DFT results

crystal; system; functional; remark; log10(k_tot/s⁻¹) for one-step unimolecular decomposition at 100 °C; log10(k_tot/s⁻¹) for one-step unimolecular decomposition at 200 °C; log10(k_tot/s⁻¹) for one-step unimolecular decomposition at 300 °C; log10(k_tot/s⁻¹) for one-step unimolecular decomposition at 400 °C; T at which k_uni,tot = 0.01 s⁻¹ (one-step decomposition) [°C]
gaseous Zn(C2H5)(acac); 10 Pa in 100 Pa of N2, acac: acetylacetonate; unimolecular rate theory on CCSD(T)//PBE0-D3(BJ); the same calculation in ωB97M-V missed its lab check on main-group rates; -15.5; -9.5; -5.6; -2.8; 430